Calculated properties

Calculations on orthorhombic YAgSe₂ (Pmm2) with PBEsol yield an incompressibility of 57 GPa.

With HSEsol, we obtain for Co2RhNi3Cd6 (Immm) a net magnetic moment μ of 0.34 μB per atom.

Calculations on cubic Ga₄P₃Bi (P4̄3m) with PET-MAD-S 1.6 (machine-learned potential) yield a V/N of 22.9 Å3/atom.

With HSE03, we obtain for Zr4In3 (P6/mmm) an incompressibility of 104 GPa.

With r²SCAN, we obtain for monoclinic ScAgSe₂ (C2/m) a V/N of 21.8 Å3/atom.

With r2SCAN+SOC, we obtain for tetragonal Mg₂TaIn (P4/mmm) a DOS within ~0.2 eV of E_F of 0.330 states/eV per atom and a mean Fermi velocity ⟨v_F⟩ of 5.087 10⁵ m/s.

Calculations on trigonal NiCuBi₂ (P3̄m1) with r²SCAN yield a mass per unit volume of 11.05 g/cm^3, a mean distance to the closest neighbouring atom of 2.665 Å, a lattice parameter a of 4.243 Å, a lattice parameter c of 5.207 Å and an average distance from the Bi site to its 6 nearest neighbors of 2.776 Å.

Calculations on D019 WCo₃ with PBEsol+DMFT yield a largest paramagnetic-state d-shell local moment at long times of 0.227 μB, a max. instantaneous d moment of 1.463 μB and a quasiparticle mass enhancement of 1.516.

With HSE06+D3(BJ), we obtain for monoclinic ZrTaS₄ (Cm) (remark: without LO-TO splitting) a highest phonon wavenumber at q = 0 (without LO–TO splitting) of 405 cm-1.

Calculations on rhombohedral SbGaF₆ (R3̄) with PET-MAD-S 1.6+D3(BJ) (machine-learned potential) yield a Hill-averaged shear modulus G_H of 23.10 GPa, an E_Hill of 53.63 GPa, an elastic stiffness constant C11 of 49.93 GPa, an elastic stiffness constant C12 of -2.72 GPa, an elastic stiffness constant C13 of 23.94 GPa and an elastic stiffness constant C33 of 71.89 GPa.

With r²SCAN, we obtain for trigonal In₄NPAs₂ (P3m1) ((101̄0) biaxial strain, ε_∥ = +3%, ε_⊥ = 0) a DOS within ~0.2 eV of E_F of 0.095 states/eV per atom, an E(ε) − E(0) of 20.42 meV atom⁻¹ and a ⟨σ_∥⟩ (tension positive) of 4.175 GPa.

Calculations on orthorhombic Cd₃Cu (Pmm2) with r2SCAN+D4 yield a theoretical E_gap of 0.00 eV.

With B1WC, we obtain for rhombohedral NaAlS₂ (R3̄m) (using the AgAlS₂ cell parameters) a theoretical E_gap of 2.74 eV.

With HSE06+BSE, we obtain for monoclinic GeSH₂ (Cm) a ground-state direct-exciton binding energy of 0.566 eV, a lowest bright exciton energy of 2.806 eV and a refractive index at λ = 589 nm from the Bethe–Salpeter equation of 2.730.

With PBEsol, we obtain for trigonal ordered Ge₀.₅Sn₀.₅VC (P3m1) (using the GeSi₂C₂Sn cell parameters) a lowest zone-centre optic mode frequency (negative when imaginary) of 48.30 cm-1.

Calculations on orthorhombic PtPbS (Pca2₁) with r²SCAN yield a DOS within ~0.4 eV of E_F of 0.139 states/eV per atom.

Calculations on tetragonal Ag₂AuTlTiO₄ (P4̄2m) with HSE12 yield a V/N of 20.5 Å3/atom.

Calculations on orthorhombic Cu₂Au (Cmcm) with MACE-MPA-0 (machine-learned potential) yield a V/N of 14.2 Å3/atom.

With rMGGAC, we obtain for trigonal KPbIrH₆ (P3m1) a directionally averaged hole effective mass (harmonic mean) of 1.824 mₑ.

Calculations on VW2NbSi8 (P4/mmm) with PBEsol yield an incompressibility of 207 GPa.

With optB88-vdW, we obtain for hexagonal TiS₂ (P6₃mc) (remark: without LO-TO splitting) a highest phonon wavenumber at q = 0 (without LO–TO splitting) of 386 cm-1.

With HSE06+D3(BJ), we obtain for monoclinic Zr₂SnPtSe₄Te₄ (Cm) a DOS within ~0.4 eV of E_F of 0.080 states/eV per atom and a mixing enthalpy with respect to Pm ZrPtSe₂Te₂ and Pm ZrSnSe₂Te₂ of 11.03 meV atom⁻¹.

Calculations on Al4NP2Bi (P-4m2) with LDA yield an incompressibility of 88 GPa.

Calculations on cubic TiPdNiAl (F4̄3m) with PBEsol yield a lowest zone-centre optic mode frequency (negative when imaginary) of 85.72 cm-1.